First-principles data

Within r²SCAN, AgNa<sub>5</sub>As<sub>2</sub>S<sub>8</sub> in Pm (uniaxial strain ε = +0.75% along [010]) is found to have an a-axis lattice constant of 6.805 Å, a b lattice parameter of 8.158 Å, a c-axis lattice parameter of 7.437 Å, a density of 2.531 g/cc, a mean nearest-neighbour distance of 2.363 Å and a shortest Na–X distance (X in the first shell) of 2.683 Å.